Al$_2$SSe$_2$ (space group No. 9) by DFT (LDA) -> calculated smallest direct gap 2.419 eV
AgH$_4$C$_2$N$_3$S$_2$ (space group No. 14) by HSE06+D3(BJ) (remark: doubtful: it includes the strain energy of another functional's geometry) -> formation energy -0.2 eV/atom
hemusite (Cu$_6$SnMoS$_8$) by PET-OMat-S+D3(BJ) (machine-learned potential) -> volume 19 Å³/atom
Ru$_2$Ge (space group No. 194) by DFT-r2SCAN -> net magnetic moment 0.4 μB/atom
Bi$_2$InO$_4$F (space group No. 12), biaxially strained by -1.6% in the (001) plane by DFT (LDA) -> calculated band gap 2.3 eV
HgLi2AcBi2 (space group P-3m1) by SevenNet-0 (machine-learned potential) -> elastic constant C11 47.81 GPa, elastic constant C12 28.50 GPa, elastic constant C13 26.93 GPa, elastic constant C33 39.35 GPa, elastic constant C44 6.11 GPa
Ag2Sb2MnTe6 (space group C2/m) by DFT (LDA) (remark: doubtful: it includes the strain energy of another functional's geometry) -> formation energy 0.0 eV/atom
Pt3Cu2Al (space group Cmmm) by DFT-HSE06 -> formation energy -0.7 eV/atom